| formula | space group | case | functional | result | lab value |
|---|---|---|---|---|---|
| Li$_{2}$TiPdAg$_{10}$B$_{4}$ | P3m1, trigonal | - | r²SCAN | net magnetic moment μ 0.0 μB/atom | - |
| YAlO$_{3}$ | P6$_{3}$cm, hexagonal | temperature: 300 | r²SCAN | largest eigenvalue of κ$_{lat}$ (r2SCAN, phonon BTE, T = 300 K) 11.47 W/mK; isotope-pure κ$_{ph}$ at T = 300 K, averaged over directions (BTE, r2SCAN) 9.35 W/mK; Γ$_{4ph}$/Γ$_{total}$ of heat-carrying phonons at 300 K (r2SCAN, BTE) 3.5 %; phonon MFP at 50% of cumulative κ$_{L}$ at 300 K from the Boltzmann transport equation with r2SCAN 49.3 nm; a-axis lattice thermal conductivity at 300 K (r2SCAN, phonon BTE) 8.28 W/mK; b-axis lattice thermal conductivity at 300 K from the Boltzmann transport equation with r2SCAN 8.28 W/mK | YAlO3 (orthorhombic, Pnma): thermal conductivity = 11 W/(m K) |